| Crystal | Symmetry | System | experiment | Theory | Remark | Result |
|---|---|---|---|---|---|---|
| tetragonal lutetium nickel borocarbide (LuNi2B2C) | I4/mmm | P = 2 GPa | - | optB86b-vdW | - | DOS within ~0.2 eV of EF 0.491 states/eV per atom |
| orthorhombic In3 N2 Sb1 | Imm2 | - | - | r²SCAN | doubtful | DOS within ~0.2 eV of EF 0.148 states/eV per atom |
| orthorhombic Ag2 Cu1 Sn1 | Pmn21 | +2.25% shear deformation between [001] and [100] | - | GGA-PBE | - | DOS within ~0.2 eV of EF 0.274 states/eV per atom; E_strain 0.900 meV per atom; tangential stress 0.732 GPa |
| hexagonal C2 Ta1 V1 | P-6m2 | - | - | GGA-PBEsol | - | DOS within ~0.2 eV of EF 0.438 states/eV per atom; avg. Fermi velocity vF 4.282 10⁵ m/s; G_VRH 147.2 GPa; E_Hill 383.3 GPa; single-crystal elastic constant C11 576.4 GPa; single-crystal elastic constant C12 187.2 GPa |
| rhombohedral N5 Nb4 Ta1 | R-3m | - | - | GGA-PBEsol | - | DOS within ~0.2 eV of EF 0.451 states/eV per atom |
| rhombohedral Cu2 Pt1 Rh1 | R3m | cell parameters taken from PtNiCu2 | - | LAK | - | DOS within ~0.2 eV of EF 0.939 states/eV per atom; avg. Fermi velocity vF 3.804 10⁵ m/s |
| Ag2Al3 | P-3m1 | -4.5% uniaxial strain along [0001], other dimensions held | - | r²SCAN | - | DOS within ~0.2 eV of EF 0.248 states/eV per atom; E_strain 24.34 meV per atom; uniaxial tensile stress (negative in compression) -10.91 GPa |
| rocksalt vanadium mononitride | Fm-3m | - | - | SCAN | - | DOS within ~0.2 eV of EF 0.821 states/eV per atom |
| orthorhombic PdSn | - | -2% (100) biaxial strain | - | r²SCAN | - | DOS within ~0.2 eV of EF 0.232 states/eV per atom; direction-averaged in-plane stress σip (positive for tension) -2.156 GPa |
| Pd6GeSi2 | P-6 | +2% uniaxial strain along [0001], other dimensions held | - | r²SCAN | doubtful: the k-mesh, or the interpolation on it, may be too coarse | DOS within ~0.2 eV of EF 0.211 states/eV per atom |
| tetragonal Mo1 N1 Ta1 | P4/nmm | -0.75% (110) biaxial strain | - | GGA-PBE | - | DOS within ~0.2 eV of EF 0.248 states/eV per atom; E_strain 2.869 meV per atom; direction-averaged in-plane stress σip (positive for tension) -5.093 GPa |
| trigonal Cr1 Hf1 Sb2 | P-3m1 | cell parameters taken from TiCrSb2 | - | PW91 | - | DOS within ~0.2 eV of EF 0.626 states/eV per atom; avg. Fermi velocity vF 3.334 10⁵ m/s; DOS spin polarization near EF 29.04 %; largest single-site spin moment (m_max) 2.995 μ_B |
| B2 WMo | Pm-3m | initial space group P4/mmm | - | r²SCAN | - | DOS within ~0.2 eV of EF 0.475 states/eV per atom; energy relative to the CsCl-type phase 3.20 meV per atom |
| orthorhombic Nb1 O4 Ta1 | Cmmm | P = 4 GPa | - | DFT-LDA | - | DOS within ~0.2 eV of EF 0.471 states/eV per atom |
| cubic wolfram (W) | Im-3m | - | shear modulus 152 GPa (single crystal, same in all directions), Young's modulus 407 GPa (bcc, 293 K), C11 501 GPa (bcc), C12 203 GPa (bcc, single crystal) | GGA-PBE | - | DOS within ~0.2 eV of EF 0.448 states/eV per atom; avg. Fermi velocity vF 7.999 10⁵ m/s; G_VRH 149.3 GPa; E_Hill 385.0 GPa; single-crystal elastic constant C11 512.3 GPa; single-crystal elastic constant C12 201.6 GPa |
| Rb | Im-3m | +3% uniaxial strain along [001] | - | GGA-PBEsol | - | DOS within ~0.2 eV of EF 0.887 states/eV per atom; avg. Fermi velocity vF 7.295 10⁵ m/s; E_strain -0.543 meV per atom; uniaxial tensile stress (negative in compression) -0.042 GPa |
| rhombohedral C1 Si1 Ta1 Zr1 | R3m | P = 9 GPa | - | AM05 | - | DOS within ~0.2 eV of EF 0.618 states/eV per atom; avg. Fermi velocity vF 4.219 10⁵ m/s |
| orthorhombic Cd1 Pb1 Ti2 | Pmmm | +1.5% (001) biaxial strain | - | r²SCAN+rVV10 | - | DOS within ~0.2 eV of EF 0.717 states/eV per atom; avg. Fermi velocity vF 3.520 10⁵ m/s; E_strain 4.925 meV per atom; direction-averaged in-plane stress σip (positive for tension) 2.832 GPa |
| cubic Ag1 Cd1 Sb1 | F-43m | - | - | DFT-LDA | - | DOS within ~0.2 eV of EF 0.305 states/eV per atom; avg. Fermi velocity vF 9.446 10⁵ m/s |
| LaPd2Si2 | I4/mmm | - | - | DFT-LDA | - | DOS within ~0.2 eV of EF 0.523 states/eV per atom |
| rhombohedral C4 Ge1 Si3 Sn2 | R3m | P = 4.5 GPa | - | revTPSS | - | DOS within ~0.2 eV of EF 0.198 states/eV per atom |
| hexagonal Fe1 Ni1 | P-6m2 | - | Fe0.5Ni0.5 (alloy, Fm-3m): ordered moment 2.54 μB (single crystal, for Fe, 300 K, disordered, neutron scattering) | r²SCAN | - | DOS within ~0.2 eV of EF 0.690 states/eV per atom; avg. Fermi velocity vF 3.899 10⁵ m/s; DOS spin polarization near EF -62.26 %; largest single-site spin moment (m_max) 2.719 μ_B |
| hexagonal Ge1 Hf1 Rh1 | P-62m | P = 2 GPa | - | GGA-PBE | - | DOS within ~0.2 eV of EF 0.640 states/eV per atom |
| rhombohedral S1 Se1 Zn2 | R-3m | - | - | WC | - | DOS within ~0.2 eV of EF 0.182 states/eV per atom; avg. Fermi velocity vF 3.803 10⁵ m/s |
| tetragonal Ag1 Ga1 Nd2 | P4/mmm | P = 6 GPa | - | GGA-PBEsol | - | DOS within ~0.2 eV of EF 2.616 states/eV per atom; DOS spin polarization near EF 76.74 %; largest single-site spin moment (m_max) 3.143 μ_B |
| SnSi4C3Ge2 | P3m1 | - | - | PW91 | - | DOS within ~0.2 eV of EF 0.157 states/eV per atom |
| AlTaN2O | Fmmm | - | - | GGA-PBE | doubtful | DOS within ~0.2 eV of EF 0.042 states/eV per atom |
| 1T-tantalum(IV) selenide | - | -2% (0001) biaxial strain | - | DFT-LDA | - | DOS within ~0.2 eV of EF 0.445 states/eV per atom; avg. Fermi velocity vF 6.427 10⁵ m/s; E_strain 9.795 meV per atom; direction-averaged in-plane stress σip (positive for tension) -3.937 GPa |
| cubic perovskite SrNbO3 | - | - | - | GGA-PBE | - | DOS within ~0.2 eV of EF 0.234 states/eV per atom |
| Mo2FeB2 | P4/mbm | -1% uniaxial strain along [100] | - | GGA-PBEsol | - | DOS within ~0.2 eV of EF 0.538 states/eV per atom; DOS spin polarization near EF -34.26 %; largest single-site spin moment (m_max) 1.567 μ_B; E_strain 1.139 meV per atom; uniaxial tensile stress (negative in compression) -3.602 GPa |
| rhombohedral Bi1 O3 Ru1 | R3c | -1.6% (0001) biaxial strain | - | GGA-PBE | - | DOS within ~0.2 eV of EF 0.747 states/eV per atom; E_strain 5.947 meV per atom; direction-averaged in-plane stress σip (positive for tension) -4.234 GPa |
| cubic monostrontium ruthenate | Pm-3m | - | - | GGA-PBEsol | - | DOS within ~0.2 eV of EF 0.567 states/eV per atom; DOS spin polarization near EF 7.67 % |